Simulation summary

Q: What does r2SCAN+rVV10 give for Ga₄SnTe₇ in Pc, #7?
A: The VB1–VB2 splitting is 0.00 eV.

Q: What does r²SCAN give for B₅K₂NaO₁₀Zn in C2/c, #15?
A: The VB1–VB2 splitting is 0.00 eV.